Calculated properties

Task: estimate the HSE06 result for α-B (R-3m, no. 166).
Answer: conduction-band effective mass 1.18 m_e
Experimentally, B (β-rhombohedral, R-3m) has an electron mass of 4.5 m_e.

Q: What does vdW-DF2 give for S (Cmcm, no. 63) (at 1.5 GPa)?
A: The conduction-band effective mass is 0.29 m_e.